Calculations on a Be dopant on an Al site in w-aluminum nitride (charge 0, spin 1/2, about C3v symmetry, nucleus: Al with 4 N at 1.87 to 1.90 Å, 1.89 Å from the atom with the most spin, mean of 3 alike) with DD-PBE0 on HSE06 geometries (remark: the isotropic part lacks core polarization) yield an isotropic ²⁷Al hyperfine coupling a of -27.2 MHz and an axial ²⁷Al hyperfine coupling b (A∥ = a + 2b) of 1.05 MHz.

Calculations on Hf on Al's site next to a vacancy of Al in α-Al2O3 [R-3c] (charge -3, spin 1/2, about C1 symmetry, nucleus: Al with 6 O at 1.81 to 2.00 Å, 3.42 Å from the atom with the most spin) with DFT-HSE06 (remark: the isotropic part lacks core polarization) yield an isotropic ²⁷Al hyperfine coupling a of 20.3 MHz and an axial ²⁷Al hyperfine coupling b (A∥ = a + 2b) of 0.86 MHz.

With DD-PBE0 on HSE06 geometries, we obtain for an Al dopant on a Si site adjacent to N on the O site in sinoite (disilicon dinitride oxide) (charge 0, spin 1, about C1 symmetry, nucleus: Al with 4 N at 1.78 to 1.88 Å, part of the defect, 1.88 Å from the atom with the most spin) (remark: the isotropic part lacks core polarization) an isotropic ²⁷Al hyperfine coupling a of -20.3 MHz and an axial ²⁷Al hyperfine coupling b (A∥ = a + 2b) of 1.15 MHz.